First-principles data

Within r²SCAN+rVV10, a Pca2_1 HfO2 (001) slab in vacuum (6 cation layers) (polar axis c, with 1 H2O taken up on each face per 26 Å² cell, faces named by its polarization as cut) (remark: not checked against measurements; the film left that phase as it relaxed, and what it became depends on the search) is found to have an excess energy per surface area (mean of both faces, relative to the crystal and free H2O at 0 K) of 0.689 J/m² and an energy relative to the bulk monoclinic (P21/c) phase and free H2O at 0 K of 232.6 meV per cation.
a Pca2_1 Hf0.5Zr0.5O2 (011) slab in vacuum (8 cation layers) (polar axis c, Hf and Zr in alternate planes, with 2 × (F⁻ added on the positive face and O replaced by F on the negative face) per 37 Å² cell) was studied in one-shot HSE06 on r²SCAN+rVV10 orbitals and geometries (remark: not checked against measurements; includes the effect of the field from its faces' net charge; it may have no barrier to the lower form; only metastable), where its excess energy per surface area (mean of both faces, relative to the crystal and free HF and H2O at 0 K) equals 0.680 J/m² and its energy relative to the bulk monoclinic (P21/c) phase and free HF and H2O at 0 K equals 264.9 meV per cation.
Within r²SCAN+rVV10, a Pca2_1 ZrO2 (001) slab in vacuum (2 cation layers) (polar axis c, 1×2 cell, with 1 × (O²⁻ added on the positive face and O²⁻ taken off on the negative face) per 53 Å² cell, faces named by its polarization as cut) (remark: not checked against measurements; the film left that phase as it relaxed, and what it became depends on the search) is found to have an excess energy per surface area (mean of both faces, relative to the crystal) of 1.391 J/m², an energy relative to the bulk monoclinic (P21/c) phase of 1193.6 meV per cation and a vacuum level at the polarization's positive face minus that at its negative face of 0.00 eV.